La2YIn3Te6 (space group C2/m, No. 12) was studied in SevenNet-0 (machine-learned potential), where its lowest optical phonon at the zone centre (negative if imaginary) equals 18.09 cm⁻¹.
Within r²SCAN, ordered Hg0.5Mg0.5Se0.5Te0.5 (space group P-4m2, No. 115) is found to have a mean electron mass of 0.10 m_e.
In experiments on GeTe (amorphous) at ambient pressure, the optical gap is 0.7 eV (298 K, Tauc gap). Within LDA, γ-GeTe (at p = 2 GPa) is found to have a computed band gap of 0.18 eV.
Pb3ZrTiRuO9 (space group Amm2, No. 38) (+2.4% (100) biaxial strain) was studied in HSE06, where its computed band gap equals 0.00 eV.
UNiSb (space group P63/mmc, No. 194) was studied in PBEsol (remark: doubtful: this method may have relaxed the cell to another structure than the given one), where its density of states within about 0.2 eV of the Fermi level equals 1.464 states/eV per atom.
Within GFN1-xTB (tight binding), Sn6Ge5Si (space group P3m1) is found to have a volume of 28.4 Å³/atom.
Measurements on unstrained BaTiO3 (tetragonal, P4mm) find a refractive index of 2.3 (mean index). tetragonal BaTiO3 (space group P4mm) (+1.8% shear strain between [100] and [001]) was studied in r²SCAN, where its onset of strong absorption (10 per μm) equals 3.271 eV, its reflectance at 589 nm equals 18.51 %, its refractive index at 589 nm equals 2.510, its extinction coefficient at 589 nm equals 0.000, its refractive index at 193 nm equals 1.896 and its extinction coefficient at 193 nm equals 0.782.
Ge3As2Sb (space group C2/m, No. 12) (-1.5% (001) biaxial strain) was studied in HSE06+D3, where its lattice constant a equals 16.06 Å, its lattice constant b equals 3.829 Å, its lattice constant c equals 9.794 Å, its density equals 5.508 g/cm³, its mean distance to the nearest neighbour equals 2.475 Å and its shortest distance from Ge to its first shell of neighbours equals 2.436 Å.